Calculated properties

Ag2Ni2TeO6 (space group C2/m) | DFT-HSE06 (remark: doubtful: it includes the strain energy of another functional's geometry) | energy of formation: -0.92 eV/atom